DFT results

LAK on r²SCAN geometries run on MgZnO2 (Pmc21) with Mo on 12.5% of the Mg sites (2.6×10²¹ cm⁻³), ordered alloy, periodic array of neutral dopants, at the undoped r2SCAN lattice, site symmetry 1, no spin-orbit coupling (remark: not checked against measurements; the host is distorted throughout the cell; another form is close in energy, and other methods may prefer it) finished: average energy of the spin-minority Mo d-derived level within the conduction band, referenced to the valence-band maximum = 4.88 eV, minority-spin Mo d conduction-band level bottom above the VBM = 3.85 eV, upper edge of the minority-spin molybdenum d level in the conduction band above the valence-band maximum = 6.48 eV, occupancy of the minority-spin Mo d level in the conduction band = 0.0 %, localisation on Mo of the minority-spin Mo d level resonant in the conduction band = 61 %
TASK on r²SCAN geometries run on rutile GeO2 (P42/mnm) with Mo on 6.25% of the Ge sites (2.2×10²¹ cm⁻³), periodic array of neutral dopants, at the undoped r2SCAN lattice, no spin-orbit coupling (remark: not checked against measurements) finished: average energy of the spin-minority Mo d-derived level within the conduction band, referenced to the valence-band maximum = 4.48 eV, minority-spin Mo d conduction-band level bottom above the VBM = 4.16 eV, upper edge of the minority-spin molybdenum d level in the conduction band above the valence-band maximum = 4.90 eV, occupancy of the minority-spin Mo d level in the conduction band = 0.0 %, localisation on Mo of the minority-spin Mo d level resonant in the conduction band = 78 %